- gas-phase reaction SiH(NMe2)3 + NH3 → SiH(NH2)(NMe2)2 + HNMe2: transition-state theory on PBE0-D3(BJ) (remark: not checked against measurements; the barrier from the reactants' complex may be much higher) log10 of the rate per molecule in s⁻¹ under 100 Pa of the co-reactant (200 °C) -9.4, log10 of the rate per molecule in s⁻¹ under 100 Pa of the co-reactant (300 °C) -7.5, log10 of the rate per molecule in s⁻¹ under 100 Pa of the co-reactant (400 °C) -6.2
- gas-phase reaction Ir(thd)(chd) + H2 → IrH(chd) + Hthd, chd: 1,3-cyclohexadiene, thd: 2,2,6,6-tetramethyl-3,5-heptanedionato: transition-state theory on PBE0-D3(BJ) (remark: not checked against measurements; the saddle lies below the separated products; oxidative addition wasn't searched) log10 of the rate per molecule in s⁻¹ under 100 Pa of the co-reactant (200 °C) -5.6, log10 of the rate per molecule in s⁻¹ under 100 Pa of the co-reactant (300 °C) -3.8, log10 of the rate per molecule in s⁻¹ under 100 Pa of the co-reactant (400 °C) -2.6
- gas-phase reaction Ga(NMe2)3 + HF → GaF(NMe2)2 + HNMe2: transition-state theory on CCSD(T)//PBE0-D3(BJ) (remark: not checked against measurements; the reactants first form a complex; the barrier from the reactants' complex may be much higher) log10 of the rate per molecule in s⁻¹ under 100 Pa of the co-reactant (300 °C) 6.3, log10 of the rate per molecule in s⁻¹ under 100 Pa of the co-reactant (400 °C) 5.8
- gas-phase reaction SiH2(NHtBu)2 + H2O → SiH2(NHtBu)(OH) + tBuNH2: transition-state theory on r2SCAN-D4//PBE0-D3(BJ) (remark: not checked against measurements; the barrier from the reactants' complex may be much higher) log10 of the rate per molecule in s⁻¹ under 100 Pa of the co-reactant (200 °C) -4.9, log10 of the rate per molecule in s⁻¹ under 100 Pa of the co-reactant (300 °C) -3.7, log10 of the rate per molecule in s⁻¹ under 100 Pa of the co-reactant (400 °C) -2.9
- gas-phase reaction Mo(NtBu)2(NMe2)2 + H2O → Mo(NtBu)2(NMe2)(OH) + HNMe2: transition-state theory on r2SCAN-D4//PBE0-D3(BJ) (remark: not checked against measurements; the barrier from the reactants' complex may be much higher) log10 of the rate per molecule in s⁻¹ under 100 Pa of the co-reactant (200 °C) 0.7, log10 of the rate per molecule in s⁻¹ under 100 Pa of the co-reactant (300 °C) 0.9, log10 of the rate per molecule in s⁻¹ under 100 Pa of the co-reactant (400 °C) 1.0
- gas-phase reaction Zn(NMe2)2 + NH3 → Zn(NH2)(NMe2) + HNMe2: transition-state theory on r2SCAN-D4//PBE0-D3(BJ) (remark: not checked against measurements; the saddle lies below the separated products; the barrier from the reactants' complex may be much higher) log10 of the rate per molecule in s⁻¹ under 100 Pa of the co-reactant (200 °C) 3.2, log10 of the rate per molecule in s⁻¹ under 100 Pa of the co-reactant (300 °C) 3.1, log10 of the rate per molecule in s⁻¹ under 100 Pa of the co-reactant (400 °C) 3.1
- gas-phase reaction SiEt4 + HF → SiEt3F + C2H6: transition-state theory on ωB97M-V//PBE0-D3(BJ) (remark: not checked against measurements; the barrier from the reactants' complex may be much higher) log10 of the rate per molecule in s⁻¹ under 100 Pa of the co-reactant (200 °C) -13.2, log10 of the rate per molecule in s⁻¹ under 100 Pa of the co-reactant (300 °C) -10.4, log10 of the rate per molecule in s⁻¹ under 100 Pa of the co-reactant (400 °C) -8.4
- gas-phase reaction SiH2Br2 + HF → SiHFBr2 + H2: transition-state theory on ωB97M(2)//PBE0-D3(BJ) (remark: not checked against measurements; the barrier from the reactants' complex may be much higher) log10 of the rate per molecule in s⁻¹ under 100 Pa of the co-reactant (200 °C) -11.5, log10 of the rate per molecule in s⁻¹ under 100 Pa of the co-reactant (300 °C) -8.9, log10 of the rate per molecule in s⁻¹ under 100 Pa of the co-reactant (400 °C) -7.1
- the gas-phase reaction WO2Cl2 + SiH4 → WO2HCl + SiH3Cl: transition-state theory on ωB97M(2)//PBE0-D3(BJ) (remark: not checked against measurements) log10 of the rate per molecule in s⁻¹ under 100 Pa of the co-reactant (200 °C) -8.8, log10 of the rate per molecule in s⁻¹ under 100 Pa of the co-reactant (300 °C) -6.7, log10 of the rate per molecule in s⁻¹ under 100 Pa of the co-reactant (400 °C) -5.3
- gas-phase reaction Ru(EtCp)Me(CO)2 + NH3 → Ru(EtCp)(NH2)(CO)2 + CH4: transition-state theory on PBE0-D3(BJ) (remark: not checked against measurements; the barrier from the reactants' complex may be much higher) log10 of the rate per molecule in s⁻¹ under 100 Pa of the co-reactant (200 °C) -21.8, log10 of the rate per molecule in s⁻¹ under 100 Pa of the co-reactant (300 °C) -17.5, log10 of the rate per molecule in s⁻¹ under 100 Pa of the co-reactant (400 °C) -14.5
- gas-phase reaction SiH3(NsBu2) + NH3 → SiH3(NH2) + HNsBu2: transition-state theory on r2SCAN-D4//PBE0-D3(BJ) (remark: not checked against measurements; the barrier from the reactants' complex may be much higher) log10 of the rate per molecule in s⁻¹ under 100 Pa of the co-reactant (200 °C) -10.5, log10 of the rate per molecule in s⁻¹ under 100 Pa of the co-reactant (300 °C) -8.4, log10 of the rate per molecule in s⁻¹ under 100 Pa of the co-reactant (400 °C) -6.9
- gas-phase reaction PdCp(allyl) + HF → PdCpF + propene: transition-state theory on PBE0-D3(BJ) (remark: not checked against measurements; the saddle lies below the separated products; a ground state's spin is unsure; the products need a change of spin; the barrier from the reactants' complex may be much higher) log10 of the rate per molecule in s⁻¹ under 100 Pa of the co-reactant (200 °C) -5.5, log10 of the rate per molecule in s⁻¹ under 100 Pa of the co-reactant (300 °C) -4.1, log10 of the rate per molecule in s⁻¹ under 100 Pa of the co-reactant (400 °C) -3.0
- gas-phase reaction SiH2Cl2 + NH3 → SiH2Cl(NH2) + HCl: transition-state theory on r2SCAN-D4//PBE0-D3(BJ) (remark: not checked against measurements; the saddle lies below the separated products; the barrier from the reactants' complex may be much higher) log10 of the rate per molecule in s⁻¹ under 100 Pa of the co-reactant (200 °C) -0.9, log10 of the rate per molecule in s⁻¹ under 100 Pa of the co-reactant (300 °C) -0.3, log10 of the rate per molecule in s⁻¹ under 100 Pa of the co-reactant (400 °C) 0.1
- gas-phase reaction AlEt2Cl + HF → AlEt2F + HCl: transition-state theory on r2SCAN-D4//PBE0-D3(BJ) (remark: not checked against measurements; the saddle lies below the separated products; the reactants first form a complex; the barrier from the reactants' complex may be much higher) log10 of the rate per molecule in s⁻¹ under 100 Pa of the co-reactant (400 °C) 6.4
- gas-phase reaction TiCl4 + NH3 → TiCl3(NH2) + HCl: transition-state theory on ωB97M(2)//PBE0-D3(BJ) (remark: not checked against measurements; the barrier from the reactants' complex may be much higher) log10 of the rate per molecule in s⁻¹ under 100 Pa of the co-reactant (200 °C) -6.5, log10 of the rate per molecule in s⁻¹ under 100 Pa of the co-reactant (300 °C) -4.8, log10 of the rate per molecule in s⁻¹ under 100 Pa of the co-reactant (400 °C) -3.5
- the gas-phase reaction Sn(NEt2)4 + H2S → Sn(NEt2)3(SH) + HNEt2: transition-state theory on r2SCAN-D4//PBE0-D3(BJ) (remark: not checked against measurements; the reactants first form a complex; the barrier from the reactants' complex may be much higher) log10 of the rate per molecule in s⁻¹ under 100 Pa of the co-reactant (200 °C) 3.5, log10 of the rate per molecule in s⁻¹ under 100 Pa of the co-reactant (300 °C) 3.2, log10 of the rate per molecule in s⁻¹ under 100 Pa of the co-reactant (400 °C) 3.1